{"formula": "B2NP", "sg": "I-42d", "case": "+1% uniaxial strain along [100]", "xc": "GFN1-xTB (tight binding)", "ΔE vs. the undeformed cell [meV atom⁻¹]": 1.081, "uniaxial stress σ (positive in tension) [GPa]": 3.998}
{"formula": "AcLaS2Se2Tl2", "sg": "P2/m, no. 10", "case": "shear strain of +0.75% between the [010] and [100] directions", "xc": "r²SCAN+SOC", "ΔE vs. the undeformed cell [meV atom⁻¹]": 0.136, "shearing stress [GPa]": 0.182}
{"formula": "NiPt", "sg": "R-3m, no. 166", "case": "(11-20)-plane biaxial strain: -1%", "xc": "SevenNet-l3i5 (machine-learned potential)", "ΔE vs. the undeformed cell [meV atom⁻¹]": 2.909, "half-trace of the in-plane stress tensor (compression negative) [GPa]": -3.448}
{"formula": "Sr2OI2", "sg": "Ibam", "case": "+1% biaxial strain in the (100) plane", "xc": "SCAN+rVV10", "ΔE vs. the undeformed cell [meV atom⁻¹]": 0.837, "half-trace of the in-plane stress tensor (compression negative) [GPa]": 0.440}
{"formula": "IrPtSn4", "sg": "P4/mmm, no. 123", "case": "(001)-plane biaxial strain: +0.8%", "xc": "DFT-LDA", "ΔE vs. the undeformed cell [meV atom⁻¹]": 1.294, "half-trace of the in-plane stress tensor (compression negative) [GPa]": 1.360}
{"formula": "AlN5Sc2Y2", "sg": "R3m, no. 160", "case": "ε_[1-100] = +2%, uniaxial", "xc": "PET-OMAD-S+D3(BJ) (machine-learned potential)", "ΔE vs. the undeformed cell [meV atom⁻¹]": 4.274, "uniaxial stress σ (positive in tension) [GPa]": 5.849}
{"formula": "PdSe2", "sg": "P21/c", "case": "-1% biaxial strain in the (001) plane", "xc": "DFT-LDA", "ΔE vs. the undeformed cell [meV atom⁻¹]": 9.708, "half-trace of the in-plane stress tensor (compression negative) [GPa]": -0.999}
{"formula": "AuInS2", "sg": "R-3m, no. 166", "case": "ε_[0001] = +2%, uniaxial", "xc": "DFT (PBEsol)", "ΔE vs. the undeformed cell [meV atom⁻¹]": 5.504, "uniaxial stress σ (positive in tension) [GPa]": 3.830}